With PET-OMAD-S (machine-learned potential), we obtain for the zirconium ruthenium platinum silicide Zr<sub>6</sub>RuPt<sub>2</sub>Si<sub>6</sub> (Immm) a volume per atom of 16.6 Å3/atom.
Calculations on a neutral Ta-on-Nb antisite in Ta6Nb (R-3) (35-atom cell) with r2SCAN yield an average outward movement of the atoms coordinating the defect site of 0.011 Å and a largest displacement magnitude among host-lattice atoms of 0.018 Å.